{"formula": "the transition state in the aqueous oxidation of the Ge-Ge bond of GeH2(GeH3)-GeH3 (a cluster model of germanium) by HO2⁻", "case": "4 further explicit waters, etchant at 1 mol/L, one-step oxidation; at this point: 2 Ge-O bonds form, Ge-Ge breaks, O-O breaks and H transfer", "xc": "ωB97M-V/SMD//B3LYP-D4", "remark": "probably too high, as this functional overestimates saddles with a long O-O bond", "Wiberg bond order (WBO) of the germanium–germanium bond to the leaving group": 0.70, "intrinsic atomic orbital (IAO) charge on the Ge center [e]": 0.27, "charge of the departing Ge atom in the intrinsic atomic orbital basis [e]": 0.38, "WBI of the forming Ge–O bond": 0.31}
{"formula": "second transition state in the aqueous cleavage of the Ge-Ge bond of Ge(GeH3)(OH)2-GeH3 (a cluster model of germanium) by HF", "case": "6 further explicit waters, etchant at 1 mol/L, associative path; at this point: Ge-Ge breaks", "xc": "ωB97M-V/SMD//B3LYP-D4", "Wiberg bond order (WBO) of the germanium–germanium bond to the leaving group": 0.09, "intrinsic atomic orbital (IAO) charge on the Ge center [e]": 1.35, "charge of the departing Ge atom in the intrinsic atomic orbital basis [e]": -0.39}